Simulation summary

Task: estimate the r²SCAN+rVV10 result for SiH(NMe2)3 adsorbed on bare Ir(111) (undissociated, 0.98 molecules/nm²) (remark: at best metastable, as a reacted form is lower in r2SCAN+rVV10).
Answer: shortest bond from adsorbate H to surface Ir 1.69 Å, largest change in Si-H bond length on adsorption 0.162 Å and largest change in Si-N bond length on adsorption -0.028 Å